First-principles data

r2SCAN+rVV10 run on adsorbate-free GaAs(001)-β2(2×4), neutral Al atom on Ga's site, 2.55 nm² supercell finished: mean length of the Al atom's bonds to the host (in the second atomic layer (a fourfold site)) = 2.50 Å, mean length of the Al atom's bonds to the host (in the second atomic layer (a threefold site)) = 2.42 Å, mean length of the Al atom's bonds to the host (in the fourth atomic layer) = 2.44 Å, mean length of the Al atom's bonds to the host (in the sixth atomic layer) = 2.47 Å
r2SCAN+rVV10 run on clean Si(001)-2×1, neutral Al atom on Si's site, 2.36 nm² cell (remark: includes a rearrangement of the surface) finished: mean length of the Al atom's bonds to the host (in the third atomic layer (under a dimer row)) = 2.65 Å, mean length of the Al atom's bonds to the host (in the fourth atomic layer (under a dimer row)) = 2.49 Å
r2SCAN+rVV10 run on GaN(101̄0) clean surface, neutral Al atom on Ga's site, 1.32 nm² supercell finished: mean length of the Al atom's bonds to the host (in the top atomic layer) = 1.81 Å, mean length of the Al atom's bonds to the host (in the second atomic layer) = 1.88 Å, mean length of the Al atom's bonds to the host (in the third atomic layer) = 1.90 Å, mean length of the Al atom's bonds to the host (in the fourth atomic layer) = 1.89 Å, mean length of the Al atom's bonds to the host (in the sixth atomic layer) = 1.89 Å
r2SCAN+rVV10 run on clean mixed-dimer InP(001)-(2×4) surface, neutral Al atom on In's site, 2.77 nm² supercell finished: mean length of the Al atom's bonds to the host (in the top atomic layer) = 2.58 Å, mean length of the Al atom's bonds to the host (in the second atomic layer (a fourfold site next to one cation)) = 2.52 Å, mean length of the Al atom's bonds to the host (in the second atomic layer (a fourfold site next to two cations)) = 2.57 Å, mean length of the Al atom's bonds to the host (in the second atomic layer (a threefold site next to one cation)) = 2.48 Å, mean length of the Al atom's bonds to the host (in the fourth atomic layer) = 2.38 Å, mean length of the Al atom's bonds to the host (in the sixth atomic layer) = 2.39 Å
r2SCAN+rVV10 run on clean Si(001)-(2×1) capped with a single atomic layer of As, reaction Al (adatom) + As (top layer) → Al (top layer) + As (adatom) (incorporation of an adatom), 2.36 nm² supercell finished: mean length of the Al atom's bonds to the host (as an adatom) = 2.73 Å, mean length of the Al atom's bonds to the host (in the top layer) = 2.54 Å